DFT results

otherwise H-covered 4H-SiC(000-1), reaction H2(g) + Cl* → H* + HCl(g) (exchange with a surface group; the two bonds swap partners) at a surface C atom, a neighbouring C bears H, 0.98 nm² cell by RPBE//r2SCAN+rVV10 (remark: not checked against measurements) → energy barrier measured from the adsorbed state 2.56 eV, E_TS relative to separated reactants 2.57 eV, reverse barrier from the adsorbed products 3.46 eV